Calculated properties

Crystal & Symmetry & Case & Functional & Remark & Result \\
\hline
rhombohedral barium titanate & #160 & Ru_Ba & DD-RSH-CAM & a further charge may be stable; the carriers may be the host's own; a charge may not be stable & lowest stable net charge -3 e \\
rhodium silicide & #62 & Cu_Rh & RPBE on r2SCAN geometries & not checked against measurements & solution energy of Cu relative to bulk Cu and bulk Rh 1.55 eV \\
monoclinic zirconia & #14 & Ge_Zr-Nb_Zr, charge 0, spin 1/2, about C1 symmetry, nucleus: Nb with 7 O at 1.94 to 2.30 Å, part of the defect, 3.88 Å from the atom with the most spin & r2SCAN on HSE06 geometries & this charge is never the stable one & net unpaired spin inside the atomic Voronoi polyhedron 0.018 electrons \\
non-crystalline InGaZnO4 carrying 6.9 OH per nm² of surface & - & C atom (in C8H19N2OW; bonded to 3 H and C; one of 6 alike) of the adsorbed product of the step O-W(NtBu)2(NMe2)* + H2O → O-W(NtBu)2(OH)* + HNMe2 (earlier: W(NtBu)2(NMe2)2 binds at O-H and loses NMe2 as HNMe2), adsorption density 0.86 nm⁻² & r2SCAN ΔSCF on r2SCAN+rVV10 geometries & not checked against measurements; one small patch, and a learned potential made the glass; the surface is metastable, as it has a lower form; the product may have lower forms & core-level C 1s binding-energy shift (relative to C bonded to 3 H and C in gaseous W(NtBu)2(NMe2)2) -0.32 eV; initial-state part of the C 1s shift (relative to C bonded to 3 H and C in gaseous W(NtBu)2(NMe2)2) 0.46 eV; final-state (screening) part of the C 1s shift (relative to C bonded to 3 H and C in gaseous W(NtBu)2(NMe2)2) -0.78 eV \\
polar orthorhombic (Pca21) ZrO2 with Al on 3.12% of the cation sites and H on 1.56% of the anion sites & - & stress-free, one quasi-random Zr31AlO63H cell & LDA & - & average low-frequency dielectric constant at constant strain 24.5; static dielectric constant along the long a axis at fixed strain 20.9; clamped static relative permittivity along b 26.5; εc at fixed strain (static, polar axis) 26.0 \\
formation of Si(OH)2(CH3)(OOH) and Si(OH)4 from Si(OH)2(CH3)(OSi(OH)3) and H2O2 in aqueous solution & - & 1 M in pure H2O, no dissociation, no explicit solvent waters & ωB97M-V/C-PCM//B3LYP-D4 & checked against only a few measurements & reaction Gibbs energy ΔrG at 25 °C 27.1 kJ mol⁻¹ \\
acidic Ge–Se hydrolysis (cluster: GeH2(OH)-SeGeH3, model for: GeSe, etchant: aq. H3O⁺) & - & 3 additional explicit water molecules, 1 M etchant, associative mechanism & LC-ωPBE-D3(BJ)/SMD//B3LYP-D4 & this method missed its lab check; the change with temperature is unreliable; probably too high, as the hydronium must stay beside the bond & decadic logarithm of the Eyring–Polanyi rate per bond in s⁻¹ at 80 °C with etchant at 1 mol dm⁻³ -3.8; decadic logarithm of the Eyring–Polanyi rate per bond in s⁻¹ at 160 °C with etchant at 1 mol dm⁻³ -2.5 \\
amorphous multicomponent oxide with In, Ga and Zn cations in a mole ratio of 5:1:6 & - & O atom (bonded to 2 In and 1 Zn; 2.87 Å from the defect) at an O vacancy holding one H (charge +1; as H on metal; the missing O was bonded to 2 In and 1 Ga; nearest metals Ga at 1.8 Å, In at 2.5 Å, In at 2.5 Å, Zn at 3.2 Å and In at 3.6 Å) & r2SCAN & not checked against measurements; a learned potential made the glass; without the cell's charged background, about 0.2 eV higher per unit of positive charge; with the core hole its sign may differ & initial-state O 1s core-level shift (CLS) from the mean O binding energy in the defect-free film 0.02 eV; O 1s binding energy shift in the initial-state approximation, relative to the same atom without the defect 0.23 eV \\
dissociation of adsorbed H2 into 2 adsorbed H atoms on Mo(110) at an I precoverage of 6.2 nm⁻² & - & slab cell with a surface area of 1.12 nm² & harmonic transition-state theory on RPBE//rev-vdW-DF2 & the reactant is unbound in this method, so this means little & log10 of the forward rate coefficient in s⁻¹ at 200 °C 12.8; log10 of the forward rate coefficient in s⁻¹ at 300 °C 12.9; log10 of the forward rate coefficient in s⁻¹ at 400 °C 12.9 \\
reaction H2O* → OH* + H* on Ru(10-15) precovered with 1.2 DMBD per nm² & - & 1.69 nm² cell, dmbd: 2,3-dimethylbutadiene & r2SCAN+rVV10//rev-vdW-DF2 & the same calculation in rev-vdW-DF2 missed its lab check on clean surfaces' barriers; the clean surface's cell may differ in width & coverage-induced shift of the transition-state energy from its clean-surface value, both relative to the gas phase 0.00 eV \\
clean Ag(111) & - & ordered monolayer of the carboxylic acid C7H5F9O2 (R-COOH → RCOO* + ½ H2, R = 1H,1H,2H,2H-perfluorohexyl) & optB88-vdW on rev-vdW-DF2 geometries & this kind of calculation missed its lab check & most stable coverage by energy per molecule (among 2.32, 2.78 and 3.47) 3.47 molecules/nm² \\
reactant-side complex in the gas-phase protolytic ligand exchange IrCl3 + CH3CH(CH3)OH → Ir(CH3CH(CH3)O)Cl2 + HCl & - & spin multiplicity 3 & ωB97X-D3(BJ) & - & ΔS with respect to the free reactants at 298 K and 1 bar -177.1 J/(mol K); Hirshfeld fragment charge (first reactant) -0.29 e; total spin population on the atoms of the first reactant 1.95 \\